Calculated properties

| Formula | System | Theory | Remark | Result |
|---|---|---|---|---|
| silicon (100) surface (2×1) whose dimers each carry one hydrogen atom and one OH group, with all the groups on the same side of the row | surface Si atom (bonded to O and 2 Si, and to O of the adsorbate; 1.4 Å below the adsorbate-free surface's top heavy atom) beside reacted hexafluoroacetylacetone (enol) (inserted into a surface Si-Si bond), surface coverage 0.85 nm⁻² | r2SCAN ΔSCF on r2SCAN+rVV10 geometries | its lab check passed, but had no case like this; other products may be lower | Si 2p3/2 binding energy (referenced to the vacuum level of the adsorbate-free surface, calibrated to one measured line) 105.50 eV; EB(Si 2p3/2) − EB(substrate Si 2p3/2) 1.93 eV; initial-state contribution to the Si 2p3/2 core-level shift relative to the substrate peak 1.18 eV; final-state component of the Si 2p3/2 CLS (referenced to the substrate line) 0.75 eV |
| amorphous SiO2 with 4.1 F atoms/nm² | surface Si atom (bonded to 2 F and 2 O; 1.5 Å below the surface's top heavy atom) | PBEsol ΔSCF on r2SCAN+rVV10 geometries | its lab check passed, but had no case like this; one small patch, and a learned potential made the glass; the surface is metastable, as it has a lower form | Si 2p3/2 core ionization energy (vacuum-level reference, calibrated using one measured peak) 110.00 eV; EB(Si 2p3/2) − EB(substrate Si 2p3/2) 0.75 eV |